First-principles data

Task: estimate the r2SCAN meta-GGA result for a (101̄0) slab of hexagonal CaPd₂Sn (P6₃/mmc) (thickness t = 7.9 Å).
Answer: computed VBM–CBM gap 0.00 eV

Task: estimate the PBEsol+D3(BJ) result for I substituting for Se (site 1 of 2) in Cu3PS2Se2 (Pmn21) (1 in 8).
Answer: total spin magnetic moment of the cell 0.999 Bohr magnetons and maximum atom-resolved spin moment 0.233 Bohr magnetons

Q: What does rMS-RPBEl give for rhombohedral AgCu (R3̄m)?
A: The DOS near EF (about ±0.2 eV) is 0.286 states/eV per atom and the average vF is 12.21 10⁵ m/s.

Task: estimate the r2SCAN meta-GGA result for monoclinic In₄GaAl₃P₈ (Cm).
Answer: unit cell dimension a 13.91 Å, lattice constant b 8.048 Å and lattice constant c 6.961 Å

Q: What does SevenNet-0 (machine-learned potential) give for Co6BSn2 (Fm-3m)?
A: The lowest zone-center optical phonon frequency (negative if imaginary) is 90.66 cm⁻¹.

Task: estimate the MACE-MPA-0 (machine-learned potential) result for orthorhombic Ga₃AlSb₃As (Amm2).
Answer: polycrystalline P-wave velocity 4.159 km s⁻¹, transverse elastic wave velocity in the polycrystal 2.293 km s⁻¹ and θD from elastic constants 249.4 K

Task: estimate the DFT (PBEsol) result for tetragonal WRuNi₂ (I4̄m2) (remark: without LO-TO splitting).
Answer: top zone-centre optical mode 244 cm⁻¹

Task: estimate the HSE06 hybrid DFT result for the (001) surface of Mg2GeO4 (Fddd) (5.4 Å film).
Answer: EA 3.12 eV

Task: estimate the PET-OMat-S (machine-learned potential) result for hexagonal Mg₃Y₃PtSi₂ (P6̄2m).
Answer: volume per atom 21.4 Å³/atom

Q: What does HSE06 hybrid DFT give for the (101) surface of PdAuAl4 (P4/mmm) (6.9 Å film) (remark: doubtful: it includes the strain energy of another functional's geometry)?
A: The surface formation energy is 1.24 J/m^2.

Task: estimate the r2SCAN meta-GGA result for V_Ga⁰ in tetragonal GaN (P4₂/mnm) (supercell size: 32 atoms).
Answer: computed maximum bandgap in the neighbourhood of the Fermi energy 1.238 eV and computed occupied-unoccupied gap 0.288 eV
In the lab, undoped GaN (wurtzite, P63mc) shows a band gap of 3.44 eV (300 K).

Q: What does HISS give for a (100) slab of tetragonal UMn₄P₂ (P4₂/mnm) (thickness t = 10.4 Å) (remark: doubtful: it includes the strain energy of another functional's geometry)?
A: The surface formation energy is 2.34 J/m^2.

Q: What does rSCAN give for a neutral Bi vacancy (site 1 of 3) in Bi3SbSeTe5 (Cm) (30-atom cell) (remark: doubtful: the moment doesn't fit the electron count, so bands are partly filled on this k-mesh)?
A: The computed occupied-unoccupied gap is 0.000 eV.

Task: estimate the DFT (PBEsol) result for Oᵢ⁰ in rhombohedral Ru₅Co (R32) (supercell size: 24 atoms).
Answer: DOS near EF (about ±0.4 eV) 0.932 states/eV per atom

Q: What does r2SCAN0 give for P_N in monoclinic CuH₆N₂Br (C2/c) (1 of 12 replaced)?
A: The computed maximum bandgap in the neighbourhood of the Fermi energy is 4.508 eV and the computed occupied-unoccupied gap is 4.508 eV.

Q: What does PET-OMat-S (machine-learned potential) give for V_Cr⁰ (site 2 of 3) in pseudo-hollandite TlCr₅S₈ (28 atoms per supercell, pure elements as reference) (remark: not the ground state)?
A: The E_form is 2.41 eV.